Computed values

Within MACE-MPA-0 (machine-learned potential), the PtNi3Al6 (11-20) surface (P3m1) (8.1 Å thick film) is found to have a surface formation energy of 1.5 J/m^2.

Within r2SCAN, the Pd8Cu (110) surface (I4/mmm) (17.3 Å thick film) is found to have a density of states within about 0.2 eV of the Fermi energy of 1.506 states/eV per atom.

Within SCAN0, S_N in P4N3Cl11 (R3) (1/6 substitution) (remark: doubtful) is found to have a theoretical widest band gap in the vicinity of the Fermi level of 2.852 eV.

Cd_Se in β-InSe (P63/mmc) (1/16 substitution) was studied in r²SCAN+D3(BJ) (remark: doubtful), where its substitutional energy equals 2.9 eV.

InGa2Sb3 (Cmc21) was studied in MACE-MPA-0 (machine-learned potential), where its incompressibility equals 46 GPa.

Within r2SCAN, In substituting for Mn in Sr2MnS2F2 (P-4m2) (1 in 4) is found to have a theoretical widest band gap in the vicinity of the Fermi level of 1.181 eV and a theoretical ε(lowest unoccupied) − ε(highest occupied) of 0.000 eV.

V_Zn^0 in BeZnSe2 (P-4m2) (calculated in a cell of 32 atoms) was studied in BLYP (remark: doubtful: the moment doesn't fit the electron count, so bands are partly filled on this k-mesh), where its total spin moment per cell equals 0.960 μ_B and its maximum spin magnetic moment on a single atom equals 0.113 μ_B.

the IrRhZnAl (110) surface (F-43m) (4.2 Å thick film) was studied in optB88-vdW, where its surface formation energy equals 2.1 J/m^2.